DFT results

At the r2SCAN meta-GGA level, BeS<sub>4</sub>Zn<sub>3</sub> (100) in I-42m (d<sub>slab</sub> = 5.2 Å) shows an electron affinity (EA) of 5.16 eV.
At the r2SCAN meta-GGA level, magnesium metavanadate (001) in C2/c (d<sub>slab</sub> = 8.1 Å) shows an electron affinity (EA) of 5.45 eV.
According to MS-B86bl, a (001) film of Pb3S2Br2 (about 8 Å thick (on the ordered crystal's own axes), with I for the outermost Br) has an electron affinity (EA) of 3.40 eV.
According to DFT (PBEsol), a (110) film of Sr2V2O7 (about 12 Å thick (on the ordered crystal's own axes), with Se for the outermost O) has an electron affinity (EA) of 4.17 eV.
At the WC level, C3A (101) in I4/mmm (d<sub>slab</sub> = 7.2 Å) shows an electron affinity (EA) of 2.00 eV.
According to DFT-LDA, O<sub>5</sub>Sr<sub>2</sub>Zn<sub>3</sub> (010) in Immm (d<sub>slab</sub> = 6.3 Å) has an electron affinity (EA) of 2.89 eV.
At the TASK level, BaCaPb (101) in P4/nmm (d<sub>slab</sub> = 8.9 Å) shows an electron affinity (EA) of 3.06 eV.
At the HSE06 hybrid DFT level, the (10-10) surface of CsNiI3 in P63/mmc (20.5 Å film) (remark: not the ground state) shows an electron affinity (EA) of 3.01 eV.
At the HSE06 hybrid DFT level, a (010) film of Ag<sub>3</sub>F<sub>7</sub>Mn (≈11-Å-thick layer, indices in the ordered crystal's lattice basis) shows an electron affinity (EA) of 4.68 eV.
At the MS0 level, a (100) film of AuBr<sub>3</sub>K (film thickness ~11 Å, plane indexed on the ordered lattice, Cl replacing the outermost Br atoms) shows an electron affinity (EA) of 4.80 eV.
At the HSE06 hybrid DFT level, substitutional tungsten on the molybdenum site (W<sub>Mo</sub>) (8-fold site) in a sheet of MoSTe (1-in-12 replacement) shows an electron affinity (EA) of 3.89 eV.
According to DFT (PBEsol), the (010) surface of ScAgF4 in P21/c (10.3 Å film) has an electron affinity (EA) of 4.21 eV.
At the r²SCAN-L level, ClF<sub>2</sub>GeRb (010) in P2<sub>1</sub>/m (d<sub>slab</sub> = 15.0 Å) shows an electron affinity (EA) of 2.17 eV.
According to DFT-LDA, the (11-20) surface of YH2Cl in P6/mmm (15.2 Å film) has an electron affinity (EA) of 4.04 eV.
According to sX-LDA, ordered Ga<sub>0.4</sub>Al<sub>0.6</sub>As<sub>0.2</sub>Sb<sub>0.8</sub> (010) in Cm (d<sub>slab</sub> = 4.3 Å) has an electron affinity (EA) of 3.87 eV.
According to r²SCAN+D3(BJ), a sheet of silicon monophosphide in R-3m (2 ML) has an electron affinity (EA) of 4.20 eV.
According to HSE06 hybrid DFT, ordered Ga<sub>0.5</sub>Al<sub>0.5</sub>P<sub>0.5</sub>Sb<sub>0.5</sub> (010) in Cm (d<sub>slab</sub> = 4.1 Å) has an electron affinity (EA) of 3.53 eV.
At the r2SCAN meta-GGA level, ordered ZnS<sub>0.4</sub>Se<sub>0.2</sub>Te<sub>0.4</sub> (010) in Cm (d<sub>slab</sub> = 4.0 Å) shows an electron affinity (EA) of 2.89 eV.
At the DFT (PBEsol) level, the (100) surface of Rb2PdH4 in P42/mnm (11.6 Å film) shows an electron affinity (EA) of 1.53 eV.
According to SCAN+rVV10, a sheet of Bi<sub>2</sub>PbPo<sub>4</sub> in R-3m (1 layer thick) has an electron affinity (EA) of 4.62 eV.
At the DFT (PBEsol) level, ordered Mg<sub>0.2</sub>Cd<sub>0.2</sub>Zn<sub>0.6</sub>Te (100) in Imm2 (d<sub>slab</sub> = 4.4 Å) shows an electron affinity (EA) of 3.23 eV.
At the DFT-LDA level, a sheet of GeP in R-3m (3 layers) shows an electron affinity (EA) of 4.80 eV.
According to HSEsol, a (100) film of EuFSbZn (around 8 Å in thickness) (remark: doubtful: this k-mesh is coarse for a metal) has an electron affinity (EA) of 2.51 eV.
According to WC, HMgN (110) in Ama2 (d<sub>slab</sub> = 5.3 Å) has an electron affinity (EA) of 2.67 eV.
At the HISS level, the (10-11) surface of Ba2SeH2 in P-3m1 (10.4 Å film) shows an electron affinity (EA) of 0.64 eV.
At the r2SCAN meta-GGA level, ClPrTe (100) in P4/nmm (d<sub>slab</sub> = 4.4 Å) shows an electron affinity (EA) of 5.19 eV.
According to HSE06 hybrid DFT, Ag<sub>2</sub>Cr<sub>2</sub>MnS<sub>6</sub> (010) in C2/m (d<sub>slab</sub> = 10.2 Å) has an electron affinity (EA) of 4.75 eV.
At the HSEsol level, a (100) film of BrHSTl<sub>2</sub> (film thickness ~12 Å, plane indexed on the ordered lattice, K replacing the outermost Tl atoms) shows an electron affinity (EA) of 2.48 eV.
At the r²SCAN+D3(BJ)-ATM level, BeLiN (001) in P2<sub>1</sub>/c (d<sub>slab</sub> = 11.8 Å) shows an electron affinity (EA) of 3.11 eV.
According to DFT-LDA, the (010) surface of Y2S3 in Pnma (5.7 Å film) has an electron affinity (EA) of 4.19 eV.
At the r2SCAN meta-GGA level, cobalt(II) pyrovanadate (010) in C2/m (d<sub>slab</sub> = 8.5 Å) (remark: doubtful: the cell isn't fully relaxed) shows an electron affinity (EA) of 5.01 eV.
According to DFT (PBEsol), the (11-20) surface of YScCTe in P63mc (3.7 Å film) has an electron affinity (EA) of 2.69 eV.